Simulation summary

A neutral Se vacancy (site 1 of 3) in a sheet of WMoSSe3 (36-atom cell, from the pure elements) was studied in r²SCAN+D3(BJ)-ATM, where its E_f equals 2.71 eV.
Neutral Cr on the W site (site 2 of 3) in trigonal W3CrCN3 (#156) (32-atom cell, from the pure elements) was studied in GGA-PBEsol, where its E_f equals -0.36 eV.
Within optPBE-vdW, neutral Ta on the Ni site in tetragonal Ta2Pd9Ni (#123) (48-atom cell, from the pure elements) (remark: doubtful: it includes the strain energy of another functional's geometry) is found to have an E_f of -0.69 eV.
A neutral vacancy on the Al sublattice (site 6 of 6) in trigonal Al3NP2 (#156) (48-atom cell, from the pure elements) was studied in HSE (remark: doubtful: it includes the strain energy of another functional's geometry), where its E_f equals 5.71 eV.